Calculated properties

* hydroxylated (-111) face of monoclinic-phase HfO2 bearing 2.3 terminal and 2.3 bridging OH groups per square nanometer, surface O atom (bonded to Hf, and to Si of the adsorbate; 0.1 Å above the adsorbate-free surface's top heavy atom) beside reacted SiMeCl3 (split into CH3Cl2Si (on Hf and O) and Cl (on Hf)), θ = 0.76 nm⁻²: HSE06 ΔSCF on r²SCAN+rVV10 geometries (remark: its lab check passed, but had no case like this; other products may be lower) O 1s binding energy (referenced to the vacuum level of the adsorbate-free surface, calibrated to one measured line) 535.93 eV, O 1s core-level shift with respect to the substrate line 0.74 eV
* hydroxylated α-Al2O3(0001), with 15.3 bridging OH per nm², surface O atom (bonded to 2 Al, and to Hf of the adsorbate; level with the adsorbate-free surface's top heavy atom; O-Al 1.82 to 1.97 Å, O-adsorbate Hf 1.90 Å) beside the adsorbed product of the step O-H* + O-HfCl3* → (O)2HfCl2* + HCl (earlier: HfCl4 binds at O-H and loses Cl as HCl), coverage 0.73 per nm²: PBEsol ΔSCF on r²SCAN+rVV10 geometries (remark: its lab check passed, but had no case like this; the product may have lower forms) O 1s binding energy (referenced to the vacuum level of the adsorbate-free surface, calibrated to one measured line) 534.69 eV, O 1s core-level shift with respect to the substrate line 0.35 eV
* bare wurtzite ZnO(10-10), surface O atom (bonded to 2 Zn, and to Si of the adsorbate; 0.2 Å above the adsorbate-free surface's top heavy atom) beside the adsorbed product of the step Si2Cl6 → SiCl3* + SiCl3* (SiCl3 = trichlorosilyl), coverage 0.75 per nm²: HSE06 ΔSCF on r²SCAN+rVV10 geometries (remark: its lab check passed, but had no case like this; the product may have lower forms) O 1s binding energy (referenced to the vacuum level of the adsorbate-free surface, calibrated to one measured line) 536.76 eV, O 1s core-level shift with respect to the substrate line 1.39 eV
* silanol-terminated SiO2 (α-cristobalite, (101) face) with 4.9 single ≡Si–OH sites per nm², surface O atom (bonded to H and Si, and to In of the adsorbate; donating an H bond to O; 0.3 Å below the adsorbate-free surface's top heavy atom) beside intact adsorbed InMe2Cl, θ = 0.61 nm⁻²: PBEsol ΔSCF on r²SCAN+rVV10 geometries (remark: its lab check passed, but had no case like this) O 1s binding energy (referenced to the vacuum level of the adsorbate-free surface, calibrated to one measured line) 538.89 eV, O 1s core-level shift with respect to the substrate line 0.95 eV
* bare anatase TiO2(101), O atom (in C9H21O3Ti; bonded to C and Ti) of the adsorbed product of the step Ti(OiPr)4 → Ti(OiPr)3* + OiPr*, coverage 0.86 per nm²: PBEsol ΔSCF on r²SCAN+rVV10 geometries (remark: its lab check passed, but had no case like this; the product may have lower forms) O 1s binding energy (referenced to the vacuum level of the adsorbate-free surface, calibrated to one measured line) 537.34 eV, O 1s core-level shift with respect to the substrate line 1.67 eV
* hydroxylated hexagonal La2O3(0001), with 10.0 OH per nm², surface O atom (bonded to H and 3 La; 0.3 Å below the adsorbate-free surface's top heavy atom) beside the adsorbed product of the step O-H* + TaCl5 → O-TaCl4* + HCl, coverage 0.83 per nm²: r²SCAN ΔSCF on r²SCAN+rVV10 geometries (remark: its lab check passed, but had no case like this; one of several forms of this termination; the surface is metastable, as it has a lower form; the product may have lower forms; a little less sure, as it converged slowly) O 1s binding energy (referenced to the vacuum level of the adsorbate-free surface, calibrated to one measured line) 534.18 eV
* hydroxylated monoclinic ZrO2(-111), with 4.5 bridging OH per nm², surface O atom (bonded to Zr, and to Ga of the adsorbate; accepting an H bond from O; 0.3 Å above the adsorbate-free surface's top heavy atom) beside the adsorbed product of the step O-H* + GaMe3 → O-GaMe2* + CH4, coverage 0.75 per nm²: r²SCAN ΔSCF on r²SCAN+rVV10 geometries (remark: its lab check passed, but had no case like this; the product may have lower forms) O 1s binding energy (referenced to the vacuum level of the adsorbate-free surface, calibrated to one measured line) 533.80 eV, O 1s core-level shift with respect to the substrate line -0.86 eV, initial-state term of ΔE_B(O 1s) relative to the substrate line -0.99 eV, ΔBE_final(O 1s) vs. substrate peak 0.13 eV